crystal, case, method, initial length of the O–Ti bond to the surface [angstrom], pre-kick Bader charge of the kicked O [e], average net atomic charge (Bader) per Ti atom bonded to it before the recoil is applied [e]
"initially bare TiN(100), then modified (N replaced by 2 O: 1.4 per nm²)", "recoil ejection of O from the surface, outermost O atom with 1 O-Ti bond to the surface, recoil along the outward surface normal, 0.71 nm² cell, 0 K", DFT (r2SCAN), 1.66, -0.95, 1.96